DFT results

formula & symmetry & theory & result \\
\hline
tetragonal yttrium niobate & - & RPA@r²SCAN & enthalpy of formation -3.39 eV per atom \\
KNaMg2As2 & P4mm & PBEsol & lowest zone-center optical phonon frequency (negative if imaginary) 86.84 1/cm \\
SnSi$_9$ & R3m, rhombohedral & HSE06 & calculated minimum direct energy gap 1.028 eV; hole effective mass (harmonic mean over directions) 0.236 m0 \\
calcium magnesium silicide & P4/nmm, tetragonal & PBEsol & elastic modulus C$_{33}$ 92.77 GPa; elastic modulus C$_{44}$ 37.35 GPa; VRH Poisson's ratio 0.209; longitudinal sound velocity v$_l$ (polycrystalline) 6.677 km/s; S-wave velocity of the polycrystalline material 4.050 km/s; Debye temperature Θ$_D$ from the average sound velocity 469.9 K \\